DFT results

| crystal | space group | case | method | result |
|---|---|---|---|---|
| CNbRuTi | P-6m2, No. 187 | - | DFT (PBEsol) | volume 12.9 Å³/atom |
| Sn3Ge4 | R-3m | - | DFT (PBEsol) | bulk modulus 54 GPa |
| IrNiRhTa | Pmmm, No. 47 | using the HfIrRhNi cell parameters | mBEEF | density of states within about 0.2 eV of the Fermi level 0.413 states/eV per atom; mean Fermi velocity 3.993 10⁵ m/s; spin polarisation near the Fermi level -35.93 %; largest spin moment on one atom 0.498 μB |
| NbIrZn | P-62m | - | MS2 | density of states within about 0.2 eV of the Fermi level 0.798 states/eV per atom |